DFT results

At the r2SCAN meta-GGA level, SrMg₅In₆ (Cmmm) shows a mean Bader charge (Sr) of 1.21 e, a mean Bader charge (Mg) of 1.32 e and a mean Bader charge (In) of -1.30 e.
According to r2SCAN meta-GGA, Mg₄InSn₅ (P4/mmm) has a mean Bader charge (Mg) of 1.46 e, a mean Bader charge (In) of 0.17 e and a mean Bader charge (Sn) of -1.20 e.
According to r2SCAN meta-GGA, Rb₃VO₃S (P2₁/m) has a mean Bader charge (Rb) of 0.85 e, a mean Bader charge (V) of 2.09 e, a mean Bader charge (O) of -1.13 e and a mean Bader charge (S) of -1.23 e.
According to r2SCAN meta-GGA, Y₃Pt₄Si₄ (Immm) has a mean Bader charge (Y) of 1.82 e, a mean Bader charge (Pt) of -1.77 e and a mean Bader charge (Si) of 0.40 e.
According to r2SCAN+rVV10, SbOF3 (P-1) has a mean Bader charge (Sb) of 3.27 e, a mean Bader charge (O) of -1.21 e and a mean Bader charge (F) of -0.69 e.
At the r2SCAN meta-GGA level, CsSnPO₄ (Pnma) shows a mean Bader charge (Cs) of 0.90 e, a mean Bader charge (Sn) of 1.43 e, a mean Bader charge (P) of 3.84 e and a mean Bader charge (O) of -1.54 e.
According to r2SCAN meta-GGA, SnAs₃ (R3̄m) has a mean Bader charge (Sn) of 0.69 e and a mean Bader charge (As) of -0.23 e.
At the r2SCAN meta-GGA level, Ca2GaRuO6 (P21/c) shows a mean Bader charge (Ca) of 1.61 e, a mean Bader charge (Ga) of 2.03 e, a mean Bader charge (Ru) of 2.11 e and a mean Bader charge (O) of -1.22 e.
According to r2SCAN meta-GGA, Eu₃Cu₂Zn₂P₄ (P3̄m1) has a mean Bader charge (Eu) of 1.38 e, a mean Bader charge (Cu) of -0.10 e, a mean Bader charge (Zn) of 0.61 e and a mean Bader charge (P) of -1.29 e.
According to r2SCAN+rVV10, La4BiAs2Se (P2/m) has a mean Bader charge (La) of 1.62 e, a mean Bader charge (Bi) of -1.54 e, a mean Bader charge (As) of -1.76 e and a mean Bader charge (Se) of -1.42 e.
According to r2SCAN meta-GGA, HfZrCO (R3m) has a mean Bader charge (Hf) of 1.99 e, a mean Bader charge (Zr) of 1.82 e, a mean Bader charge (C) of -2.28 e and a mean Bader charge (O) of -1.53 e.
According to r2SCAN meta-GGA, Rh₅Zn₂Al (I4/mmm) has a mean Bader charge (Rh) of -0.57 e, a mean Bader charge (Zn) of 0.40 e and a mean Bader charge (Al) of 2.04 e.
According to r2SCAN meta-GGA, ZrTi2ZnC (P4/mmm) has a mean Bader charge (Zr) of 1.44 e, a mean Bader charge (Ti) of 1.26 e, a mean Bader charge (Zn) of -1.55 e and a mean Bader charge (C) of -2.42 e.
According to r2SCAN+rVV10, Cr₃MoSe₈ (Pm) has a mean Bader charge (Cr) of 1.12 e, a mean Bader charge (Mo) of 1.12 e and a mean Bader charge (Se) of -0.56 e.
According to r2SCAN+U, CaCuPdF₆ (P4₂nm) has a mean Bader charge (Ca) of 1.69 e, a mean Bader charge (Cu) of 1.47 e, a mean Bader charge (Pd) of 1.33 e and a mean Bader charge (F) of -0.75 e.
At the r2SCAN meta-GGA level, LaZrAsO (P4/nmm) shows a mean Bader charge (La) of 2.00 e, a mean Bader charge (Zr) of 1.09 e, a mean Bader charge (As) of -1.72 e and a mean Bader charge (O) of -1.36 e.
According to r2SCAN meta-GGA, TiWZn (P4/nmm) has a mean Bader charge (Ti) of 1.19 e, a mean Bader charge (W) of -0.70 e and a mean Bader charge (Zn) of -0.49 e.
According to r2SCAN meta-GGA, Cd(NO₃)(OH) (P2₁/c) has a mean Bader charge (Cd) of 1.40 e, a mean Bader charge (N) of 0.89 e, a mean Bader charge (H) of 0.61 e and a mean Bader charge (O) of -0.73 e.
According to r2SCAN+U, orthorhombic LiVO(PO₄) has a mean Bader charge (Li) of 0.91 e, a mean Bader charge (V) of 2.23 e, a mean Bader charge (P) of 3.90 e and a mean Bader charge (O) of -1.41 e.
At the r2SCAN+rVV10 level, Ba₄BiSbAt₂ (P2/m) shows a mean Bader charge (Ba) of 1.33 e, a mean Bader charge (Bi) of -1.81 e, a mean Bader charge (Sb) of -1.86 e and a mean Bader charge (At) of -0.82 e.
According to r2SCAN meta-GGA, Hf₂ZrIr₂In₃ (Amm2) has a mean Bader charge (Hf) of 1.63 e, a mean Bader charge (Zr) of 1.59 e, a mean Bader charge (Ir) of -1.96 e and a mean Bader charge (In) of -0.32 e.
At the r2SCAN meta-GGA level, MnPd₉Sb₂ (P4/mmm) shows a mean Bader charge (Mn) of 0.95 e, a mean Bader charge (Pd) of -0.26 e and a mean Bader charge (Sb) of 0.68 e.
According to r2SCAN+rVV10, C₆H₁₂N₆O₉Pb (P1̄) has a mean Bader charge (Pb) of 1.53 e, a mean Bader charge (C) of 0.93 e, a mean Bader charge (O) of -0.81 e, a mean Bader charge (N) of -0.56 e and a mean Bader charge (H) of 0.29 e.
According to r2SCAN meta-GGA, La₂Zn₅Al₃ (P4̄m2) has a mean Bader charge (La) of 1.42 e, a mean Bader charge (Zn) of -0.58 e and a mean Bader charge (Al) of 0.02 e.
At the r2SCAN meta-GGA level, YNiGaAl₃ (Cmcm) shows a mean Bader charge (Y) of 1.53 e, a mean Bader charge (Ni) of -3.04 e, a mean Bader charge (Ga) of -0.71 e and a mean Bader charge (Al) of 0.74 e.
According to r2SCAN meta-GGA, Zr₄Pt₂O (Fd3̄m) has a mean Bader charge (Zr) of 1.57 e, a mean Bader charge (Pt) of -2.40 e and a mean Bader charge (O) of -1.48 e.
At the r2SCAN meta-GGA level, ZrRuZn₁₁ (C2/m) shows a mean Bader charge (Zr) of 1.51 e, a mean Bader charge (Ru) of -0.86 e and a mean Bader charge (Zn) of -0.06 e.
At the r2SCAN meta-GGA level, Lu2(CN2)3 (R-3c) shows a mean Bader charge (Lu) of 2.21 e, a mean Bader charge (C) of 1.83 e and a mean Bader charge (N) of -1.65 e.
At the r2SCAN meta-GGA level, GaAsO₄·H₂O (C2/c) shows a mean Bader charge (Ga) of 2.07 e, a mean Bader charge (H) of 0.66 e, a mean Bader charge (As) of 2.88 e and a mean Bader charge (O) of -1.26 e.
At the r2SCAN meta-GGA level, LaAu₅In (I4̄m2) shows a mean Bader charge (La) of 1.73 e, a mean Bader charge (Au) of -0.51 e and a mean Bader charge (In) of 0.83 e.
According to r2SCAN+U, Rb2Mn(SO4)F3 (P21/c) has a mean Bader charge (Rb) of 0.92 e, a mean Bader charge (Mn) of 2.01 e, a mean Bader charge (S) of 4.06 e, a mean Bader charge (O) of -1.42 e and a mean Bader charge (F) of -0.75 e.
According to r2SCAN+U+rVV10, CuN₄H₁₂I₄ (C2/m) has a mean Bader charge (Cu) of 1.06 e, a mean Bader charge (N) of -1.15 e, a mean Bader charge (H) of 0.41 e and a mean Bader charge (I) of -0.36 e.